Computed values

Co at the Σ3(111)[1$\bar{1}$0] symmetric tilt CTB of fcc Rh (substitutional (Rh replaced), solute loading 1.33 atoms per nm²) was studied in LDA + Landauer transport (remark: the same calculation in r2SCAN missed its lab check on pure metals' clean boundaries; what a magnetic solute adds depends strongly on the functional; may not be converged), where its spin-up specific resistance equals 0.244 fΩ m² and its specific resistance, ↓ spin channel only equals 0.181 fΩ m².
Mn substituting for Al at the Σ5 (310)[001] symmetric tilt grain boundary in θ-CuAl2 (segregant areal density 2.2 nm^-2) was studied in LDA + Landauer transport (remark: the same calculation in r2SCAN missed its lab check on pure metals' clean boundaries; may include another fault beside the boundary; what a magnetic solute adds depends strongly on the functional; may not be converged), where its spin-up specific resistance equals 1.15 fΩ m² and its specific resistance, ↓ spin channel only equals 1.47 fΩ m².
Ti at the Σ5 (001) twist grain boundary in fcc Cu (substituting for Cu, 3.13 solute atoms per nm²) was studied in PBEsol + Landauer transport (remark: the same calculation in r2SCAN missed its lab check on pure metals' clean boundaries; what a magnetic solute adds depends strongly on the functional; the functionals differ on the solute's moment; may not be converged; its magnetic state is unsure), where its spin-up specific resistance equals 1.42 fΩ m² and its specific resistance, ↓ spin channel only equals 1.42 fΩ m².
the Σ5 (210)[001] symmetric tilt GB in CsCl-type RuAl with Ru on Al sites (segregant areal density 0.84 nm^-2) was studied in PBEsol + Landauer transport (remark: the same calculation in r2SCAN missed its lab check on pure metals' clean boundaries; what a magnetic solute adds depends strongly on the functional; the functionals differ on the solute's moment; may not be converged; its magnetic state is unsure), where its spin-up specific resistance equals 3.55 fΩ m² and its specific resistance, ↓ spin channel only equals 3.55 fΩ m².
Within PBEsol + Landauer transport, Co segregated at the fcc Ir Σ5 (310)[001] symmetric tilt GB (substitutional (Ir replaced), solute loading 4.28 atoms per nm²) (remark: the same calculation in r2SCAN missed its lab check on pure metals' clean boundaries; the solute hardly binds there; the solute's site lies off the boundary plane; the functionals differ widely on the added resistance; what a magnetic solute adds depends strongly on the functional; may not be converged) is found to have a spin-up specific resistance of 1.49 fΩ m² and a specific resistance, ↓ spin channel only of 1.45 fΩ m².